## NiMgLa₂O₆ [R-3], temperature: 600, bands: hse06, doping: 19
Boltzmann transport at a constant relaxation time (r2SCAN's bands fitted to HSE06's, with spin-orbit coupling) results
thermopower at n = 10¹⁹ cm⁻³ and T = 600 K within the constant scattering time approximation: -498 uV/K
transport effective mass at an electron density of 10¹⁹ cm⁻³ and 600 K: 1.33 m0
n-type complexity factor N_v*K* at 600 K and n = 10¹⁹ cm⁻³: 2.4
power factor S²σ at optimal electron doping at 600 K for a relaxation time of 10 fs: 30.5 μW/(cm K²)
best-axis power factor S²σ at optimal electron doping at 600 K for a relaxation time of 10 fs: 33.6 μW/(cm K²)
peak σS² along the most favorable axis relative to σS² along the least favorable axis at equal n-type doping (600 K): 1.2

## Mo₂Ca₃O₇ [Cc]
r2SCAN+U results
bulk modulus B: 155 GPa

## GeSiS₃ [C2/m]
HSE06, with r2SCAN's spin-orbit correction results
computed bandgap of the photodiode absorber: 2.42 eV

## (100)-oriented Cd₈Ag₃Ba₃ surface [Immm]
r²SCAN results
surface formation energy: 0.61 J m⁻²

## FeBiLi₄Te₂O₁₂ [P1]
r²SCAN results
cell volume per atom: 10.4 Å³ per atom

## Gd2W3O12 [C2/c]
r²SCAN results
cell volume per atom: 13.9 Å³ per atom

## ZnNiU [P-62m]
r2SCAN, for the best-conducting or the mean polarisation results
lowest plasmon energy for the most conductive or the average polarisation: 14.46 eV

## ZnSiAsP [Cc], temperature: 300
r²SCAN results
c-axis κ_lat at 300 K from first-principles Boltzmann transport (r²SCAN): 24.19 W/(m·K)

## delafossite LuAgO2 [R-3m], temperature: 300, grain: 50, mass of: Lu, mass: 27.0
Boltzmann equation in r2SCAN, with Lu's mass set to 27 results
average lattice thermal conductivity at 300 K (BTE, r2SCAN) with the atomic mass of one element changed: 21.56 W/(m·K)
largest eigenvalue of κ_lat (r2SCAN, phonon BTE, T = 300 K, one element's mass altered): 21.61 W/(m·K)
r2SCAN BTE phonon thermal conductivity κ_ph in the direction of poorest heat conduction at 300 K, with one element assigned a different mass: 21.48 W/(m·K)
κ_L,max/κ_L,min at 300 K (r²SCAN, BTE, mass of one element modified): 1.01
κ_lat (avg., isotopically pure, 300 K, r2SCAN-BTE, mass of one element modified): 21.72 W/(m·K)
average phonon linewidth-to-frequency ratio at 300 K from the r2SCAN Boltzmann transport equation with the mass of one element modified: 2.76 %

## Co₆H [P-31m]
r²SCAN results
shear modulus: 108 GPa
Young modulus: 278 GPa

## (1-10)-oriented SnPt₂Li₂ surface [P-1]
r2SCAN+rVV10 results
surface formation energy: 1.01 J m⁻²

## AlVCo₂ [Fm-3m]
r²SCAN results
formation energy: -0.44 eV/atom